First-principles data

PBE+D3(BJ) run on laitakarite (Bi4Se3), +0.8% biaxial strain in the (0001) plane finished: lattice parameter a = 4.310 Å, unit-cell parameter c = 39.09 Å; vs measured: unstrained Bi4Se3 (laitakarite type, R-3m): a = 4.27, c = 39.97 Å
revPBE run on (001)-oriented orthorhombic NiSi surface [Pnma, #62], film 11.2 angstroms in thickness finished: DOS near EF (about ±0.2 eV) = 0.398 states/eV per atom
DFT-LDA run on Cd6SeSTe4 [Cm, #8] finished: V/N = 30.8 Å³/atom
DFT (PBEsol) run on CdHgSTe [P3m1, #156], vanadium dopant on a Cd site, ε_biaxial = +0.8%, strain plane (0001) in the ordered-cell basis, V doping level 25% finished: lattice parameter a = 4.408 Å, unit-cell parameter c = 7.043 Å, doped-site bond distance d_avg, averaged over the 4 nearest neighbours = 2.546 Å, atomic volume change ΔΩ/Ω0 = -1.250 %